Simulation summary

monoclinic La2AgSi2 [C2/m]; PET-OMAD-S (machine-learned potential); wavenumber of the lowest-lying optical phonon at the Brillouin zone centre (negative if imaginary): 52.37 cm-1
hexagonal Co6VSi4 [P-6m2]; PET-OMat-S (machine-learned potential); wavenumber of the lowest-lying optical phonon at the Brillouin zone centre (negative if imaginary): 84.61 cm-1
rhombohedral PtNiPb2O6 [R3]; PET-OMat-S (machine-learned potential); wavenumber of the lowest-lying optical phonon at the Brillouin zone centre (negative if imaginary): 66.86 cm-1
trigonal ZrTe2O6 [P-3m1]; SevenNet-l3i5+D3(BJ) (machine-learned potential); wavenumber of the lowest-lying optical phonon at the Brillouin zone centre (negative if imaginary): -111.6 cm-1